Simulation summary

[DFT-r2SCAN] a-In–Ga–Zn–O with cation ratio In:Ga:Zn = 1:3:6, O atom (bonded to 1 Ga and 3 Zn; 3.34 Å from the defect) at an O vacancy (charge 0; the missing O was bonded to 4 Zn; nearest metals Zn at 1.6 Å, Zn at 1.8 Å, Zn at 1.8 Å, Zn at 2.9 Å and Zn at 3.1 Å) (remark: such values missed their lab check; a learned potential made the glass): C_Q(¹⁷O) = 2.27 MHz, ηQ = 0.56
[DFT-r2SCAN] interstitial H near the interface of orthorhombic HfO2(100) on amorphous SiO2, 1.5 Å into the amorphous SiO2 from interface 2, bonded to 1 O at charge +1, bonded to 1 Hf + 1 Si at charge -1 (remark: one site in one model; one charge is only metastable; the H stays a proton, with its electrons on the stack's own atoms; the same calculation in HSE06 missed its lab check): thermodynamic transition level (+1/0) with respect to the valence band maximum of orthorhombic HfO₂ = 5.32 eV
[r2SCAN on r2SCAN+rVV10 geometries] β-Si₃N₄(0001) surface with 6.0 NH₂ and 6.0 NH groups per nm², Si atom (in C4H12N2Si; bonded to H and 2 N, and to N of the surface) of the adsorbed product of the step N-SiH(NMe2)2* + H → N-SiH(NMe2)(NMeCH2)* + H2 (earlier: SiH(NMe2)3 binds at N-H and loses NMe2 as HNMe2), at a coverage of 0.67/nm² (remark: the product may have lower forms): ground-state QTAIM charge of Si = 2.98 e, q_Bader(Si) with the core hole (hole charge included) = 2.76 e, gain in QTAIM electron population of the adsorbate due to the core hole (exaggerates the charge transfer) = 0.31
[DFT-PBEsol] rock salt Al0.67Sc0.33N with C on 4.17% of the anion sites and O on 4.17% of the anion sites, cell and ions relaxed to zero stress, single Al₃₂Sc₁₆C₂N₄₄O₂ SQS cell (remark: the same calculation in r2SCAN+rVV10 missed its lab check): ΔE relative to wurtzite = 42.6 meV per formula unit
[r2SCAN ΔSCF] a-In–Ga–Zn–O with cation ratio In:Ga:Zn = 3:1:1, In atom (with a share of the trapped electrons; neighbours O at 2.23, 2.25, 2.28, 2.28 and 2.39 Å; nearest metal Ga at 2.65 Å; 2.62 Å from the defect) at interstitial H (charge -1; as a hydroxyl; nearest metals Ga at 2.4 Å, In at 2.5 Å, In at 2.6 Å, Ga at 2.9 Å and In at 3.1 Å) (remark: not checked against measurements; a learned potential made the glass; it may ionize in a larger cell; metals trap two of the electrons, and in HSE06 such forms are almost never as stable as charge +1; includes a lasting rearrangement of the glass; without the cell's charged background, about 0.2 eV higher per unit of positive charge): EB(In 3d) − ⟨EB(In 3d, defect-free film)⟩ = -0.42 eV
[RPBE-D3(0) on r2SCAN+rVV10 geometries] one Si atom on free-standing pristine monolayer 1H-WSe2 (remark: r2SCAN+rVV10 missed the one such barrier measured; bonds of the sheet break open; new bonds form within the sheet; partly strain, at r2SCAN+rVV10's lattice constant): transition-state energy for permeation relative to the free atom = 0.42 eV
[HSE06-D3(BJ)//r2SCAN+rVV10] otherwise clean InP(111)A (2×2), reaction AsH2C(CH3)3(g) + CH3* → AsHC(CH3)3* + CH4(g) (exchange with a surface group; the molecule's H atom bonds to the surface group's C atom, and the rest of the molecule stays on the surface) at a surface In atom, H on an adjacent P, 1.80 nm² surface cell (remark: not checked against measurements): Ea from the adsorbed state = 0.95 eV, apparent barrier referenced to separated reactants = -0.08 eV, reverse barrier from the adsorbed products = 1.53 eV
[HISS] diamond cubic Si in Fd3̄m, No. 227, Ga-Te pair (Ga_Si–Te_Si), total magnetic moment 0 μB for q = +1 and 1 μB for q = 0 (remark: depends on the cell's size): ΔQ (+1/0) = 0.61 amu^½ Å, maximum atomic displacement between charge states +1 and 0 = 0.03 Å
[harmonic transition-state theory on optB88-vdW//rev-vdW-DF2] the reaction Ru(CH2CHCHCH2)(CO)2* → Ru(CO)2* + CH2CHCHCH2* on Ru(0001) (remark: the same calculation in rev-vdW-DF2 missed its lab check on barriers; a ligand is bound by another atom than usual; the saddle has no imaginary mode on a rigid slab): log10 of the site-normalized backward rate constant in s⁻¹ at unit coverages, 300 °C = 8.4
[ωB97X-D3(BJ)] transition state of the gas-phase reaction HfCp2Cl2 + cyclo[NHSiH2NHSiH2] → Hf(NHSiH2NHSiH2(cyclo[CHCHCHCHCH]))CpCl2, singlet path; second reactant: a molecular model of a silazane ring of two Si; surface modeled: silicon nitride (remark: another of the model's groups binds in the highest saddle, which may lie too low): distance between the Si and C atoms of the bond being made = 2.39 Å, Mayer bond order of the forming Si-C bond = 0.31
[PBEsol ΔSCF on r2SCAN+rVV10 geometries] low-cristobalite SiO₂ (101) facet terminated by single silanols at 4.9/nm², O atom (in C4H12NO3Si; bonded to O and Si) of the adsorbed product of the step O-SiMe2(NMe2)* + O3 → O-SiMe(NMe2)(OOOMe)* (earlier: SiMe2(NMe2)2 binds at O-H and loses NMe2 as HNMe2), at a coverage of 0.61/nm² (remark: not checked against measurements; the product may have lower forms; less sure, as electrons probably drifted into a level that the hole pulls down): BE(O 1s) − BE(O 1s, O bonded to O in O₃ gas) = -4.01 eV
[DFT-HSE06] rutile SnO2 in P42/mnm, Tc on Sn's site, net spin 2 μB at charge +1 and 3 μB at charge 0 (remark: such values missed their lab check): Franck–Condon relaxation energy in charge state +1 after a vertical transition from charge state 0 = 0.83 eV, Huang-Rhys parameter for charge state +1, from the relaxed geometry of charge state 0 = 14, accepting-mode phonon energy ħΩ for charge state +1, along the +1/0 configuration coordinate = 54 meV, Franck–Condon relaxation energy in charge state 0 after a vertical transition from charge state +1 = 0.89 eV, Huang-Rhys parameter for charge state 0, from the relaxed geometry of charge state +1 = 15, accepting-mode phonon energy ħΩ for charge state 0, along the +1/0 configuration coordinate = 54 meV
[DFT-HSE06] •N≡Al3 dangling bond with an added F, near the interface of Al₂O₃ on Al₀.₂₅Ga₀.₇₅N(0001), at a depth of 1.3 Å in Al₀.₂₅Ga₀.₇₅N, measured from interface 2 between its N face (0001̄) and Al₂O₃ (remark: one site in one model; the site was built around H, so may be tight; a lower structure may be missing; not checked against measurements): EB for F relative to F_i 5.1 Å into Al₀.₂₅Ga₀.₇₅N (EF at Al₀.₂₅Ga₀.₇₅N VBM, EB > 0 bound) = 2.89 eV
[r2SCAN on r2SCAN+rVV10 geometries] bare β-Ga2O3(010), surface Ga atom (bonded to H and 3 O; 0.1 Å above the adsorbate-free surface's top heavy atom) beside the adsorbed product of the step H2 → H* + H* (H2 dissociates at a bond to H), coverage 0.73 per nm² (remark: the surface is metastable, as it has a lower form; the product may have lower forms): ground-state QTAIM charge of Ga = 1.64 e, q_Bader(Ga) with the core hole (hole charge included) = 2.02 e
[LAK on r2SCAN geometries] a-In–Ga–Zn–O with cation ratio In:Ga:Zn = 2:1:1, O atom (bonded to 2 In and 2 Zn; 2.81 Å from the defect) at interstitial H (charge +1; as a hydroxyl; nearest metals Zn at 2.5 Å, In at 2.6 Å, Zn at 2.7 Å, Ga at 2.9 Å and Zn at 2.9 Å) (remark: such values missed their lab check; a learned potential made the glass; includes a lasting rearrangement of the glass): C_Q(¹⁷O) = 2.72 MHz
[DFT-r2SCAN] gallium zinc oxide (amorphous, 2 Ga per 1 Zn), H atom (neighbours Ga at 1.61 Å (which has 4 O), Zn at 1.87 Å (4 O); nearest O at 2.43 and 2.46 Å) at an O vacancy with one H 2.5 Å away (charge -1; as H on metal; the missing O was bonded to 2 Ga and 2 Zn; the metals nearest to the vacant site are Zn at 1.6 Å, Ga at 2.1 Å, Ga at 2.2 Å, Zn at 2.4 Å and Ga at 3.6 Å) (remark: such values missed their lab check, which had only other elements; a learned potential made the glass; metals trap two of the electrons): ²H quadrupole coupling C_Q (eQV_zz/h) = 0.078 MHz, ηQ = 0.23